First-principles data

pseudomorphic Cu on clean Ta-terminated θ-TaN(0001) (2 monolayers) was studied in r²SCAN+rVV10 (remark: the slab's magnetism may be an artefact), where its work function equals 4.23 eV, its shortest distance from the first layer to substrate Ta equals 2.69 Å, its Bader charge per atom of the first layer equals -0.31 e, its magnitude of the top layer's Hirshfeld spin moment per atom equals 0.00 μB and its top layer's d-band centre relative to the Fermi level equals -2.19 eV.

an adsorbed layer of CH₃O on Si-terminated NbSi₂(101̄2) (1.53 nm² cell) was studied in rev-vdW-DF2 (remark: the surface itself rearranges; may be far too high, as forms that rebuild the surface were set aside), where its work function (12.4 per nm²) equals 2.50 eV, its mean Bader charge per adsorbate (12.4 per nm²) equals -0.82 e, its work function (13.0 per nm²) equals 2.42 eV and its mean Bader charge per adsorbate (13.0 per nm²) equals -0.82 e.

atomic F adlayer on Pt(111) (1.29 nm² cell) was studied in rev-vdW-DF2, where its work function (7.0 per nm²) equals 7.89 eV, its mean Bader charge per adsorbate (7.0 per nm²) equals -0.51 e, its work function (9.3 per nm²) equals 8.41 eV, its mean Bader charge per adsorbate (9.3 per nm²) equals -0.47 e, its work function (11.7 per nm²) equals 8.85 eV and its mean Bader charge per adsorbate (11.7 per nm²) equals -0.44 e.

Within r²SCAN+rVV10, a single Nb atom on free-standing graphene with a one-ring six-atom hole (where it lands, in a periodic sheet of 66 atoms) is found to have a work function (on the atom's side) of 4.85 eV.

Within PBEsol on rescaled r²SCAN geometries, an isolated [110] nanowire with a diameter of 0.78 nm, made of ruthenium monosilicide [Pm3̄m] (16 atoms per repeat, as Ru8Si8) (remark: this method missed its lab check on elements' work functions) is found to have a work function of 4.53 eV.

Within r²SCAN+rVV10, H-covered Mo(110) at a coverage of 28.6 H atoms/nm², starting from the clean surface (0.84 nm² cell) (remark: a rebuilt layer, which a real surface needn't reach; this method missed its lab check on level shifts) is found to have a work function of 5.12 eV and a change in work function from the unmodified surface of 0.46 eV.

Within rev-vdW-DF2, O adlayer on PtSi(011) with Si termination, indexed with b < a < c (1.58 nm² cell) (remark: the surface itself rearranges; lies above a mixture of thinner and denser layers in rev-vdW-DF2; may be far too high, as forms that rebuild the surface were set aside) is found to have a work function (10.1 per nm²) of 6.19 eV and a mean Bader charge per adsorbate (10.1 per nm²) of -1.46 e.

A freestanding 1.86 nm thick membrane with (111) surface orientation, made of copper [Fm3̄m] (9 atomic layers, with 9 O atoms/nm² adsorbed in an ordered layer on the top face) was studied in RPBE on rescaled r²SCAN geometries (remark: this method missed its lab check on elements' work functions), where its work function (mean of the top and bottom faces) equals 5.51 eV.

a β-Mo₂N(001) slab with a layer of H adatoms on its Mo/N-terminated surface (1.08 nm² cell) was studied in rev-vdW-DF2, where its work function (7.4 per nm²) equals 4.49 eV, its mean Bader charge per adsorbate (7.4 per nm²) equals -0.40 e, its work function (11.1 per nm²) equals 5.29 eV, its mean Bader charge per adsorbate (11.1 per nm²) equals -0.36 e, its work function (13.0 per nm²) equals 5.72 eV and its mean Bader charge per adsorbate (13.0 per nm²) equals -0.34 e.

a single Y atom on free-standing graphene with an O-doped divacancy (4 rim C atoms replaced by O) (where it lands, in a periodic sheet of 70 atoms) was studied in r²SCAN+rVV10, where its work function (on the atom's side) equals 4.34 eV.

Within PBEsol on rescaled r²SCAN geometries, a freestanding 0.93 nm thick membrane with (100) surface orientation, made of AlMo₃ [Pm3̄n] (7 atomic layers, both faces Al/Mo-terminated) (remark: this method missed its lab check on elements' work functions) is found to have a work function of 4.75 eV.

Within PBEsol on rescaled r²SCAN geometries, a free-standing 0.41 nm diameter [110] nanowire of TaP [I41md] (4 atoms per repeat, as Ta2P2) (remark: this method missed its lab check on elements' work functions) is found to have a work function of 4.64 eV.